DFT results

Q: What does BEEF-vdW give for tin on the gallium site in Hf2Zn2Ga (P4/mbm, tetragonal) (site fraction 1/6)?
A: The density of states within about 0.4 eV of the Fermi level is 0.506 states/eV per atom.

Q: What does r2SCAN+rVV10 give for InNiSb (F-43m, cubic) (remark: doubtful)?
A: The density of states within about 0.4 eV of the Fermi level is 0.310 states/eV per atom.

Task: estimate the DFT-LDA result for FeSi-type PdAl.
Answer: density of states within about 0.4 eV of the Fermi level 0.272 states/eV per atom

Q: What does r2SCAN+SOC give for Sn substituting for In in Cu5In (P-62m) (1 in 6)?
A: The density of states within about 0.4 eV of the Fermi level is 0.289 states/eV per atom.

Q: What does rev-vdW-DF2 give for Ca2Mg3Ga (R-3m, rhombohedral)?
A: The density of states within about 0.4 eV of the Fermi level is 0.640 states/eV per atom.

Q: What does r2SCAN-L give for a neutral nitrogen vacancy (site 1 of 2) in In8N3As5 (I-4m2, tetragonal) (calculated in a cell of 32 atoms)?
A: The density of states within about 0.4 eV of the Fermi level is 0.267 states/eV per atom.

Task: estimate the GGA-PBEsol result for Pd2CuSn (P4/mmm, tetragonal).
Answer: density of states within about 0.4 eV of the Fermi level 0.401 states/eV per atom

Task: estimate the OFR2 result for silver on the manganese site in CuAu-I-type PtMn (site fraction 1/16).
Answer: density of states within about 0.4 eV of the Fermi level 0.441 states/eV per atom, spin polarisation near the Fermi level 2.49 %, net spin moment of the cell 4.195 μB and largest spin moment on one atom 3.892 μB

Q: What does r2SCAN meta-GGA give for a neutral N vacancy in NbMo3C2N2 (P-6m2) (32-atom cell)?
A: The density of states within about 0.4 eV of the Fermi level is 0.308 states/eV per atom.

Q: What does HSE03 give for Nb10PtAu (P-1, triclinic)?
A: The density of states within about 0.4 eV of the Fermi level is 0.731 states/eV per atom and the energy of mixing from Nb5Pt and Nb5Au in the C2/m structure is 2.931 meV/atom.

Q: What does WC give for a neutral Ta-on-Si antisite in Ta4CoSi (I422) (24-atom cell)?
A: The density of states within about 0.4 eV of the Fermi level is 0.852 states/eV per atom.

Task: estimate the r2SCAN meta-GGA result for a neutral cobalt vacancy in WMoIr3Co3 (P-6m2, hexagonal) (calculated in a cell of 24 atoms).
Answer: density of states within about 0.4 eV of the Fermi level 0.590 states/eV per atom, spin polarisation near the Fermi level -12.18 % and largest spin moment on one atom 1.620 μB

Task: estimate the r2SCAN meta-GGA result for a neutral copper vacancy (next to 1 Co and 5 Cu) in TaNbCo2Cu2 (Cm, monoclinic) (calculated in a cell of 36 atoms).
Answer: density of states within about 0.4 eV of the Fermi level 1.103 states/eV per atom

Task: estimate the r2SCAN meta-GGA result for a neutral niobium antisite on the tellurium site (site 2 of 3) in Nb4GaTe6Se2 (Imm2, orthorhombic) (calculated in a cell of 26 atoms).
Answer: density of states within about 0.4 eV of the Fermi level 0.461 states/eV per atom

Q: What does HSE06 hybrid DFT give for TaMoRu3Pt3 (P-6m2, hexagonal)?
A: The density of states within about 0.4 eV of the Fermi level is 0.452 states/eV per atom.

Q: What does HSE06 hybrid DFT give for platinum on the ruthenium site in Ta2Ru (P-3m1, trigonal) (site fraction 1/12)?
A: The density of states within about 0.4 eV of the Fermi level is 0.341 states/eV per atom.